First-principles data

With PBE0-D4//rev-vdW-DF2, we obtain for solid Al(C9H11F6N2O)(Me)2 (C9H11F6N2O has SMILES CN(C)CCN=C(C=C([O-])C(F)(F)F)C(F)(F)F) (molecular crystal, space group P21/c, 4 formula units per primitive cell, hypothetical packing copied from the In analogue, an ordered model of a disordered crystal) (remark: the same calculation in rev-vdW-DF2 missed its lab check on differences between like compounds; melting and decomposition are ignored; this method overstates metal-organics' vapor pressures, on average over tenfold) a log10 of the 25 °C saturation vapor pressure in Pa of 2.3, a log10 of the 75 °C saturation vapor pressure in Pa of 4.4, a log10 of the 125 °C saturation vapor pressure in Pa of 6.0 and a sublimation temperature at 1 Torr vapor pressure of 294 K.
With DFT (LDA), we obtain for 6.25 cat% Y-doped polar orthorhombic ZrO2 (Pca21) with charge-compensating vacancies on 1.56% of the oxygen sites and dopants sequentially filling neighboring cation layers perpendicular to the c axis (stress-free, Zr30Y2O63 cell, single domain, axis 1 the long one and 3 along the polarization as counted from fluorite) (remark: not checked against measurements) a piezoelectric tensor component e33 of -0.77 C/m², a piezoelectric tensor component e31 of 0.41 C/m², a piezoelectric tensor component e32 of -1.56 C/m², a piezoelectric tensor component e15 of 0.09 C/m² and a piezoelectric tensor component e24 of 1.02 C/m².
With PBE0-D3(BJ), we obtain for the gas-phase reaction AlH → Al + H (remark: not checked against measurements) a ΔH_diss(298 K) of the bond of 283.7 kJ mol⁻¹ and a molar reaction entropy Δ_rS_m at 298 K and 1 bar of 91 J/(mol K).
With LAK with a full core hole on r²SCAN geometries, we obtain for an O atom (neighbours Ga at 1.92 Å (which has 4 O), Ga at 1.98 Å (4 O), Zn at 2.06 Å (4 O), Zn at 2.09 Å (4 O); 1.46 Å from the defect) at an O vacancy (charge +2; the missing O was bonded to 1 In, 1 Ga and 2 Zn; nearest metals Zn at 1.7 Å, Zn at 2.1 Å, Ga at 2.3 Å, In at 2.7 Å and Zn at 3.1 Å) in a-In–Ga–Zn–O with cation ratio In:Ga:Zn = 1:1:4 (1 eV broadening, energy scale calibrated to ZnO's measured peak) (remark: such values missed their lab check; a learned potential made the glass) an O K-edge XANES onset energy at σ = 0.25 Mb of 533.03 eV, an O K-edge XAS centroid (528–548 eV) of 538.18 eV and an O K-edge absorption peak energy (single peak) of 534.9 eV.